DFT results

Compound & Symmetry & Case & Theory & Remark & Result \\
\hline
Rh$_2$Lu Laves phase & - & Pt$_{\mathrm{Rh}}$, sublattice concentration 1/16 & mBEEF & - & electronic DOS in a window of about ±0.4 eV centered on the Fermi energy 0.699 states/eV per atom \\
Co$_6$Ru & No. 166 & - & optB88-vdW & - & electronic DOS in a window of about ±0.4 eV centered on the Fermi energy 1.330 states/eV per atom; spin polarization ratio near the Fermi energy -39.33 %; largest atomic spin magnetic moment 1.616 μB \\
Cu$_2$CaP$_2$ & No. 139 & - & r2SCAN+SOC & - & electronic DOS in a window of about ±0.4 eV centered on the Fermi energy 0.261 states/eV per atom \\
Cu$_2$Pt$_3$Ca & No. 191 & Ca$_{\mathrm{i}}$[0], 36 atoms per supercell & MS1 & - & electronic DOS in a window of about ±0.4 eV centered on the Fermi energy 0.555 states/eV per atom \\
Ni$_2$BaP$_4$ & No. 139 & - & OFR2 & doubtful & electronic DOS in a window of about ±0.4 eV centered on the Fermi energy 0.371 states/eV per atom \\
AlMnNb$_6$ & No. 200 & - & rMS-RPBEl & - & electronic DOS in a window of about ±0.4 eV centered on the Fermi energy 0.720 states/eV per atom \\
Ta5WC6 & C2/m & neutral C vacancy (next to 6 Ta), 36-atom cell & DFT-HSE06 & - & electronic DOS in a window of about ±0.4 eV centered on the Fermi energy 0.281 states/eV per atom \\
ZnRh$_6$Ir & No. 123 & - & DFT-PBEsol & - & electronic DOS in a window of about ±0.4 eV centered on the Fermi energy 1.047 states/eV per atom \\